Calculated properties

formula; symmetry; theory; calculated band gap [eV]
Ra5Sc4O11; Cc, No. 9; HSE06 hybrid DFT; 3.24